* W(110) (clean surface), SiH3(NSi2H6) adsorbed on a full inhibitor layer of aniline (bound by aniline → C6H6N* + ½ H2; 2.0 per nm²), less one molecule per cell,, lateral cell area: 1.48 nm²: r2SCAN+rVV10 (remark: not checked against measurements) molecular adsorption energy (negative if bound) -6.27 eV
* clean TiN(100), MoF6 adsorbed on a full inhibitor layer of pyridine (bound by pyridine → C5H4N* + ½ H2; 4.5 per nm²), lateral cell area: 1.78 nm²: r2SCAN+rVV10 (remark: not checked against measurements; its electronic state is in doubt; the adsorbed precursor is ionized, so this holds only at about one per cell) molecular adsorption energy (negative if bound) -2.36 eV
* Co(0001) (clean surface), tetrakis(dimethylamido)hafnium adsorbed on a full inhibitor layer of ethanol (bound by EtOH → C2H5O* + ½ H2; 5.4 per nm²), less one molecule per cell,, lateral cell area: 1.47 nm²: r2SCAN+rVV10 (remark: not checked against measurements; the reference layer relaxed to a lower form) molecular adsorption energy (negative if bound) -0.66 eV
* amorphous SiO2 surface bearing 4.1 OH groups per nm², MoO2Cl2 adsorbed on a full inhibitor layer of trimethoxy(phenyl)silane (bound by SiPh(OMe)3 + H* → SiC8H11O2* + CH4O; 2.1 per nm²), lateral cell area: 1.45 nm²: HSE06-D3(BJ)//r2SCAN+rVV10 (remark: not checked against measurements; one patch of a glass that a learned potential made; the slab has a lower form) molecular adsorption energy (negative if bound) -0.67 eV